Ca2MnN2 (C2/m)
functional: r2SCAN
elastic constant (C44): 39.5 GPa
elastic constant (C55): 51.3 GPa
elastic constant (C66): 47.5 GPa
elastic constant (C15): 14.5 GPa
elastic constant (C25): -1.9 GPa
elastic constant (C35): 11.9 GPa

CuMgF₆ (P312)
functional: r²SCAN shifted to the HSE06 gap
refractive index at 589 nm (across c): 2.37
refractive index at 589 nm (along c): 2.00